DFT results

According to PBE, P1 Pb1 [P-3m1, #164] has a density of 6.532 g/cm³, a mean distance to the nearest neighbour of 2.472 Å, a lattice constant a of 4.291 Å, a lattice constant c of 7.593 Å and a mean distance from Pb to its 3 nearest neighbours of 2.777 Å.
At the PBEsol level, Hf1 O8 Ti2 Zr1 [P2<sub>1</sub>, #4] (2 + 2 superlattice) shows a density of 6.103 g/cm³, a mean distance to the nearest neighbour of 1.952 Å, a lattice constant a of 5.619 Å, a lattice constant b of 5.072 Å, a lattice constant c of 9.423 Å and a β of the conventional cell of 90.01 °.
At the PBEsol level, Li1 S3 Ta1 [R3c, #161] shows a density of 5.097 g/cm³, a mean distance to the nearest neighbour of 2.383 Å, a lattice constant a of 6.226 Å, a lattice constant c of 16.54 Å and a mean distance from Ta to its 6 nearest neighbours of 2.427 Å.
At the PBE level, Cs1 I6 K1 Sn2 [P4/mmm, #123] (1 + 1 superlattice) shows a density of 3.917 g/cm³, a mean distance to the nearest neighbour of 3.393 Å, a lattice constant a of 6.284 Å, a lattice constant c of 12.57 Å, a mean distance from Cs to its 12 nearest neighbours of 4.487 Å and a mean distance from K to its 12 nearest neighbours of 4.400 Å.
At the r²SCAN+D3(BJ) level, Mo1 Se8 Ti2 W1 [P-6m2, #187] (2 + 2 superlattice) shows a density of 6.569 g/cm³, a mean distance to the nearest neighbour of 2.543 Å, a lattice constant a of 3.384 Å, a lattice constant c of 51.36 Å, a mean distance from Mo to its 6 nearest neighbours of 2.544 Å and a mean distance from W to its 6 nearest neighbours of 2.547 Å.
At the PBE+D3(BJ) level, Al1 S2 Se2 V1 [P2/m, #10] (2 + 2 superlattice) shows a density of 4.335 g/cm³, a mean distance to the nearest neighbour of 2.374 Å, a lattice constant a of 6.007 Å, a lattice constant b of 3.287 Å, a lattice constant c of 11.64 Å and a β of the conventional cell of 90.43 °.
According to PBE, Ge1 Ni4 Pt1 Si2 [Pmm2, #25] (1 + 1 superlattice) has a density of 9.256 g/cm³, a mean distance to the nearest neighbour of 2.378 Å, a lattice constant a of 2.823 Å, a lattice constant b of 6.719 Å, a lattice constant c of 5.285 Å and a mean distance from Ge to its 10 nearest neighbours of 2.632 Å.
According to r2SCAN, Bi1 Li1 O6 Sn1 Ti1 [R3, #146] (1 + 1 superlattice) has a density of 6.645 g/cm³, a mean distance to the nearest neighbour of 2.012 Å, a lattice constant a of 5.465 Å, a lattice constant c of 13.87 Å, a mean distance from Ti to its 3 nearest neighbours of 1.905 Å and a mean distance from Sn to its 3 nearest neighbours of 2.016 Å.
At the r2SCAN level, Cd2 S1 Se2 Sn2 Te1 [Pmm2, #25] (2 + 2 superlattice) shows a density of 6.267 g/cm³, a mean distance to the nearest neighbour of 2.873 Å, a lattice constant a of 4.185 Å, a lattice constant b of 5.947 Å and a lattice constant c of 8.303 Å.
According to PBE, Au1 Sb4 [Ccce, #68] has a density of 8.236 g/cm³, a mean distance to the nearest neighbour of 2.845 Å, a lattice constant a of 6.435 Å, a lattice constant b of 12.94 Å, a lattice constant c of 6.624 Å and a mean distance from Sb to its 4 nearest neighbours of 3.036 Å.
At the PBE+D3(BJ) level, Hf1 S1 Se1 Te2 Zr1 [P3m1, #156] (1 + 1 superlattice) shows a density of 6.789 g/cm³, a mean distance to the nearest neighbour of 2.699 Å, a lattice constant a of 3.781 Å, a lattice constant c of 12.56 Å, a mean distance from Hf to its 3 nearest neighbours of 2.654 Å and a mean distance from Zr to its 3 nearest neighbours of 2.546 Å.
At the PBEsol level, Zn4S2TeSe [P-4m2] (3 + 3 superlattice) shows a density of 5.028 g/cm³, a mean distance to the nearest neighbour of 2.392 Å, a lattice constant a of 3.975 Å, a lattice constant c of 33.38 Å, a mean distance from Se to its 4 nearest neighbours of 2.434 Å and a mean distance from Te to its 4 nearest neighbours of 2.569 Å.
According to PBE+D3(BJ), Ge1 Se2 [P-3m1, #164] has a density of 5.767 g/cm³, a mean distance to the nearest neighbour of 2.571 Å, a lattice constant a of 3.600 Å, a lattice constant c of 5.914 Å and a mean distance from Ge to its 6 nearest neighbours of 2.571 Å. Experiment gives Ge1 Se2 (amorphous) a density of 4.22 g/cm³.
At the PBEsol level, TaPbS2 [P63/mmc] shows a density of 8.847 g/cm³, a mean distance to the nearest neighbour of 2.571 Å, a lattice constant a of 3.323 Å, a lattice constant c of 17.76 Å and a mean distance from Pb to its 2 nearest neighbours of 2.895 Å. As measured, it has a = 3.32 Å (hexagonal).
At the PBEsol level, Ge2 Ni1 Pt1 Zr2 [P-4m2, #115] (3 + 3 superlattice) shows a density of 9.003 g/cm³, a mean distance to the nearest neighbour of 2.579 Å, a lattice constant a of 4.215 Å, a lattice constant c of 18.11 Å, a mean distance from Pt to its 8 nearest neighbours of 2.637 Å and a mean distance from Ni to its 8 nearest neighbours of 2.549 Å.
According to PBEsol, As2 Ga1 In2 Sb1 [P3m1, #156] has a density of 5.576 g/cm³, a mean distance to the nearest neighbour of 2.576 Å, a lattice constant a of 4.313 Å, a lattice constant c of 10.55 Å and a mean distance from Ga to its 4 nearest neighbours of 2.596 Å.